{"compound": "amorphous MoO3 with 4.1 OH per nm² (a model of molybdenum's native oxide)", "system": "reaction RuCp2 → C10H9Ru* + H* (by C-H scission, and then H2O leaves to the gas, taking the surface's OH with it; RuCp2 = bis(cyclopentadienyl)ruthenium), 1.46 nm² cell, gas at 10 Pa", "method": "transition-state theory on optB88-vdW//r²SCAN+rVV10", "remark": "r2SCAN+rVV10 missed its lab check on sticking probabilities; a lower path may exist; a spin crossing wasn't calculated; a structure isn't fully relaxed; an electron probably moves on adsorption; an upper limit; from a constrained structure, not a true saddle; its electronic state is in doubt; one patch of a glass that a learned potential made; the adsorbed molecule is an ion; the path was followed in a higher electronic state; with estimated vibrations", "log10 of the site-normalised net rate (s⁻¹) at 150 °C, parallel reactions not considered": -5.6, "log10 of the site-normalised net rate (s⁻¹) at 250 °C, parallel reactions not considered": -3.6, "log10 of the site-normalised net rate (s⁻¹) at 350 °C, parallel reactions not considered": -2.9, "log10 of the site-normalised net rate (s⁻¹) at 450 °C, parallel reactions not considered": -2.5}
{"compound": "bare Ru(10-10) slab", "system": "MoCl5 adsorbed on a full inhibitor layer of (dimethylamino)trimethylsilane (bound by SiMe3(NMe2) → SiC5H14N* + ½ H2; 2.2 per nm²), less one molecule per cell,, 0.92 nm² supercell, gas pressure 10 Pa", "method": "transition-state theory on optB88-vdW//r²SCAN+rVV10", "remark": "not checked against measurements; its electronic state is in doubt; r2SCAN+rVV10's magnetism here may be an artefact; the inhibitors move aside, over an unknown barrier; with estimated vibrations", "lg θ_eq for molecular adsorption at 400 °C, with no reactions considered": 0.0}
{"compound": "bare TiN(100) surface", "system": "reaction [C4H9S]* + Ru(EtCp)(NC4H4) → EtCp* + [C4H9S]Ru(NC4H4) (Ru(EtCp)(NC4H4) = (ethylcyclopentadienyl)(pyrrolyl)ruthenium) at a full inhibitor layer of butanethiol (bound by BuSH → C4H9S* + ½ H2; 5.6 per nm²), surface cell area 1.78 nm²", "method": "optB88-vdW//r²SCAN+rVV10", "remark": "not checked against measurements; from a constrained structure, not a true saddle; the reference layer relaxed to a lower form", "transition-state energy referenced to the reactants at infinite separation [eV]": 8.06}
{"compound": "a-SiO2 with a surface OH coverage of 4.1 per nm²", "system": "reaction Mo(CO)6 → Mo(CO)5* + CO at a full inhibitor layer of octylphosphonic acid (bound by OctPO3H2 + OH* → PC8H18O3* + H2O; 4.1 per nm²), surface cell area 1.45 nm²", "method": "rev-vdW-DF2//r²SCAN+rVV10", "remark": "not checked against measurements; from a constrained structure, not a true saddle; one patch of a glass that a learned potential made; the slab has a lower form", "transition-state energy referenced to the reactants at infinite separation [eV]": 5.98, "reaction barrier from the adsorbed state [eV]": 6.40, "increase in TS energy caused by the inhibitor, relative to the uninhibited surface, each at its best site [eV]": 5.46}
{"compound": "a-HfO2 with a surface OH coverage of 6.7 per nm²", "system": "reaction O-H* + ZnEt2 → O-ZnEt* + C2H6 (ZnEt2 = diethylzinc) at a full inhibitor layer of aniline (bound by aniline + OH* → C6H6N* + H2O; 4.2 per nm²), surface cell area 1.19 nm²", "method": "optB88-vdW//r²SCAN+rVV10", "remark": "not checked against measurements; one patch of a glass that a learned potential made", "transition-state energy referenced to the reactants at infinite separation [eV]": 0.69, "reaction barrier from the adsorbed state [eV]": 1.38, "increase in TS energy caused by the inhibitor, relative to the uninhibited surface, each at its best site [eV]": 1.00, "E(adsorbed products) − E(separated reactants) [eV]": -1.21, "ΔE_r for non-interacting reactants going to non-interacting products [eV]": -1.21}
{"compound": "bare Cu(111) slab", "system": "reaction Ru(PhEt)(Et-chd) → Ru(PhEt)* + Et-chd* (Ru(PhEt)(Et-chd) = (1-ethyl-1,4-cyclohexadiene)(ethylbenzene)ruthenium) at a full inhibitor layer of aniline (bound by aniline → C6H6N* + ½ H2; 5.4 per nm²), less one molecule per cell,, surface cell area 1.48 nm²", "method": "optB88-vdW//r²SCAN+rVV10", "remark": "not checked against measurements; a surface atom is drawn up, over an unknown barrier; from a constrained structure, not a true saddle; the inhibitors move aside, over an unknown barrier", "transition-state energy referenced to the reactants at infinite separation [eV]": 2.24, "reaction barrier from the adsorbed state [eV]": 3.15, "increase in TS energy caused by the inhibitor, relative to the uninhibited surface, each at its best site [eV]": 2.42}
{"compound": "bare W(110) slab", "system": "reaction Si(OH)(OtBu)3 → Si(OtBu)3* + OH* (Si(OH)(OtBu)3 = tris(tert-butoxy)(hydroxy)silane) at a full inhibitor layer of aniline (bound by aniline → C6H6N* + ½ H2; 2.7 per nm²), 1.48 nm² supercell, gas pressure 10 Pa", "method": "transition-state theory on optB88-vdW//r²SCAN+rVV10", "remark": "not checked against measurements; from a constrained structure, not a true saddle; with estimated vibrations", "log10 of the forward rate constant from the adsorbed state (s⁻¹) at 250 °C": -3.7}
{"compound": "amorphous WO3 with 4.1 OH per nm² (a model of tungsten's native oxide) versus amorphous SiO2 with 4.1 OH per nm²", "system": "initial uptake of (2,4-dimethylpentadienyl)(ethylcyclopentadienyl)ruthenium with no inhibitor, precursor at 10 Pa", "method": "transition-state theory on optB88-vdW//r²SCAN+rVV10 (no better than guessing on published processes)", "remark": "r2SCAN+rVV10 missed its lab check on sticking probabilities; first steps on ideal surfaces, not a film's selectivity; one patch of a glass that a learned potential made; the limits are for a further step that takes 1 s or no time; the slab has a lower form; this approach missed its lab check on selectivity; uptake on SiO2 is rough", "lower-bound estimate of the decadic logarithm of the uptake-rate ratio of oxidised W to SiO2 at 150 °C": 0.0, "upper limit of log10 of the uptake rate on oxidised W over that on SiO2 at 150 °C": 4.2}
{"compound": "OH-covered wurtzite CoO(0001) (5.7 bridging OH/nm²) as a model for the native oxide on Co", "system": "reaction Si(nPr)(OMe)3 → Si(nPr)(OMe)2* + OMe* (Si(nPr)(OMe)3 = trimethoxy(propyl)silane), surface cell area 1.40 nm²", "method": "HSE06-D3(BJ)//r²SCAN+rVV10", "remark": "r2SCAN+rVV10 missed its lab check on barriers; a higher saddle may lie on the way; a lower path may exist; includes a rearrangement of the surface", "reaction barrier from the adsorbed state [eV]": 0.78}
{"compound": "bare Mo(110) slab", "system": "AlCl3 adsorbed on a full inhibitor layer of butanethiol (bound by BuSH → C4H9S* + ½ H2; 5.9 per nm²), less one molecule per cell,, 1.54 nm² supercell, gas pressure 10 Pa", "method": "transition-state theory on optB88-vdW//r²SCAN+rVV10", "remark": "not checked against measurements; it binds more strongly between the inhibitors; with estimated vibrations", "lg θ_eq for molecular adsorption at 250 °C, with no reactions considered": -7.1}
{"compound": "bare TaN(100) (cubic, distorted)", "system": "reaction HfCp(OMe)3 → C8H13HfO3* + H* (by C-H scission, with the H going to the surface's N; HfCp(OMe)3 = (cyclopentadienyl)trimethoxohafnium), surface cell area 1.54 nm²", "method": "RPBE//r²SCAN+rVV10", "remark": "r2SCAN+rVV10 missed its lab check on barriers; its electronic state is in doubt; the ideal slab's distortion is peculiar to this cell", "reaction barrier from the adsorbed state [eV]": 1.71}